| Compound | Functional | Remark | dTS(ad–Cu), shortest, lowest-barrier hop [Å] | Adatom z coordinate at the saddle point of the easiest hop, with the clean surface's topmost atom at z = 0 [Å] | Bader charge in the transition state (TS) of the easiest hop [e] | abs(ms) of the adatom from Hirshfeld partitioning, saddle point of the lowest-barrier hop [Bohr magnetons] |
|---|---|---|---|---|---|---|
| single Ru adatom on the Cu(111) surface whose outermost layer is one-quarter Sn | r²SCAN+rVV10 | functionals disagree on its spin; the added element's arrangement is assumed | 2.31 | 1.28 | -0.05 | 2.09 |